Calculated properties

Task: estimate the rVV10 result for CTe₂ (Pnma).
Answer: calculated bandgap energy 0.46 eV

Q: What does MVS give for SnPtS4 (P2/c)?
A: The calculated bandgap energy is 1.57 eV.

Q: What does PBEsol give for Co₅B₂ (Cmmm)?
A: The calculated bandgap energy is 0.00 eV.

Task: estimate the HSE06 result for W3Ta2MoAl2 (Pm).
Answer: calculated bandgap energy 0.00 eV